First-principles data

We ran PBEsol on tetragonal NbCrN2 (P4/mmm) (+1.5% uniaxial strain along [100]) and found that its unit-cell parameter c is 4.219 Å, its density ρ is 7.378 g cm⁻³, its mean distance to the closest neighbouring atom is 2.110 Å, its smallest first-neighbour distance of niobium is 2.110 Å, its maximum first-shell bond length around niobium is 2.148 Å and its mean transverse normal strain is -0.384 %.
We ran PBEsol on tetragonal LiMg6MnO8 (P4/mmm) (+1% biaxial strain in the (100) plane) and found that its unit-cell parameter c is 8.483 Å, its density ρ is 3.719 g cm⁻³, its mean distance to the closest neighbouring atom is 2.032 Å, its smallest first-neighbour distance of lithium is 2.084 Å, its maximum first-shell bond length around lithium is 2.325 Å and its out-of-plane strain normal to (100) is -0.657 %.
When tetragonal CaMnBi2 (I-4m2) (+1.5% uniaxial strain along [100]) is calculated with PBEsol, the unit-cell parameter c is 20.99 Å, the density ρ is 8.127 g cm⁻³, the mean distance to the closest neighbouring atom is 3.008 Å, the smallest first-neighbour distance of bismuth is 2.773 Å, the maximum first-shell bond length around bismuth is 3.412 Å and the mean transverse normal strain is -0.492 %.
When Fe2Co3Pt3 (P4mm) (+1% uniaxial strain along [100]) is calculated with PBEsol, the unit-cell parameter c is 7.156 Å, the density ρ is 14.44 g cm⁻³, the mean distance to the closest neighbouring atom is 2.506 Å, the smallest first-neighbour distance of iron is 2.442 Å, the maximum first-shell bond length around iron is 2.796 Å and the mean transverse normal strain is -0.376 %.
When orthorhombic InAgO (Cmme) is calculated with PBE (remark: doubtful), the unit-cell parameter c is 4.509 Å.
When trigonal HgZnSSe (P3m1) (-1.2% biaxial strain in the (10-10) plane) is calculated with PBEsol, the unit-cell parameter c is 19.98 Å, the density ρ is 6.613 g cm⁻³, the mean distance to the closest neighbouring atom is 2.446 Å, the smallest first-neighbour distance of selenium is 2.431 Å, the maximum first-shell bond length around selenium is 2.616 Å and the out-of-plane strain normal to (10-10) is 1.360 %.
We ran PBEsol on hexagonal NdIr3B2 (P6/mmm) (+2.4% uniaxial strain along [11-20]) and found that its unit-cell parameter c is 2.888 Å, its density ρ is 15.29 g cm⁻³, its mean distance to the closest neighbouring atom is 2.299 Å, its smallest first-neighbour distance of boron is 2.177 Å, its maximum first-shell bond length around boron is 2.189 Å and its mean transverse normal strain is -0.635 %.
We ran r2SCAN on tetragonal Nb2Cr2CN (P4mm) (-3% uniaxial strain along [100]) and found that its unit-cell parameter c is 7.337 Å, its density ρ is 7.855 g cm⁻³, its mean distance to the closest neighbouring atom is 2.072 Å, its smallest first-neighbour distance of carbon is 2.053 Å, its maximum first-shell bond length around carbon is 2.296 Å and its mean transverse normal strain is 0.807 %.